Simulation summary

At the hybrid DFT (HSE06) level, HfMoNb (I4mm) (remark: doubtful: it includes the strain energy of another functional's geometry) shows a total-energy difference E − E_P4/nmm of -1.53 meV atom⁻¹.
At the MACE-MPA-0 (machine-learned potential) level, WC (F-43m) shows a total-energy difference E − E_P4/nmm of 207.0 meV atom⁻¹.
According to rev-vdW-DF2, PbO (F-43m) has a total-energy difference E − E_P4/nmm of 221.8 meV atom⁻¹.
At the PBEsol+SOC level, CoNi (R-3m) (remark: doubtful: it includes the strain energy of another functional's geometry) shows a total-energy difference E − E_P4/nmm of 8.48 meV atom⁻¹.